## As<sub>2</sub>Ga<sub>3</sub>P(1 0 0) surface (space group Imm2), 4.0 Å film
PBE+D3 results
remark: doubtful: it includes the strain energy of another functional's geometry
surface energy σ: 0.66 J/m2

## NiAs-type chromium monotelluride(10-10) surface, 3.5 Å film
CHGNet 0.3.0 (machine-learned potential) results
surface energy σ: 0.36 J/m2